Calculated properties

WC-type NbN [P-6m2]
functional: MACE-MPA-0 (machine-learned potential)
E_form: -1.09 eV per atom
observed: NbN (phase not stated): formation enthalpy -237.7 kJ/mol (298 K)

magnesium zinc oxide (Mg5Zn2O7) [C2/m]
functional: DFT-PBE
E_form: -2.32 eV per atom

WMo2 intermetallic [I4/mmm]
functional: PET-OMAD-S (machine-learned potential)
E_form: 0.00 eV per atom

ordered SrZr0.5Ti0.5O3 [P4/mmm]
functional: DFT (r2SCAN)
E_form: -3.53 eV per atom

VS2 (vanadium(IV) sulfide) [P-3m1], two-dimensional (2D) nanosheet, 1-layer slab
functional: DFT (LDA)
E_form: -1.01 eV per atom

zirconium tin sulfide (ZrSnS4) [P2/m], two-dimensional (2D) nanosheet, 1-layer slab
functional: r2SCAN+rVV10
E_form: -1.11 eV per atom

MnFeSSe [Pmm2], two-dimensional (2D) nanosheet, 1-layer slab
functional: vdW-DF-cx
remark: doubtful: it includes the strain energy of another functional's geometry
E_form: -0.28 eV per atom

Sc2AlInO6 [R3]
functional: DFT-PBE
E_form: -2.85 eV per atom